Simulation summary

According to PBE0-D3(BJ) on r²SCAN+rVV10 geometries, one H2O molecule in amorphous C96H54 (a-C:H, [H] = 36 at.%) (lowest-energy interstitial site of one cell, centre 2.59 Å from the nearest pristine host atom, shortest nonbonded contact H···H 2.25 Å) (remark: not checked against measurements; the glass is a bond-switching model; for the intact gas, which may also react with the glass) has a gas insertion energy E_ins (w.r.t. the free gas, negative for binding) of -0.47 eV.
At the optB86b-vdW on r²SCAN geometries level, platinum on the titanium site in Ti2N in P42/mnm, no. 136 (remark: not checked against measurements) shows a Pt impurity formation energy, referenced to bulk Pt and bulk Ti of 2.75 eV.
According to rev-vdW-DF2 on r²SCAN+rVV10 geometries, one NO molecule in borophosphosilicate glass with three B and two P to 14 Si (modelled as Si28B6P4O75) (at one cell's lowest site, centred 2.76 Å from the nearest atom of the undisturbed glass, closest contact N to O 2.68 Å) (remark: not checked against measurements; the glass is a bond-switching model; the search can miss sites where the gas takes an electron or reacts) has a gas insertion energy E_ins (w.r.t. the free gas, negative for binding) of -0.30 eV.
According to RPBE on r²SCAN geometries, cobalt on the aluminum site in CuAl2 in I4/mcm, no. 140 (remark: not checked against measurements) has a Co impurity formation energy, referenced to bulk Co and bulk Al of 0.75 eV.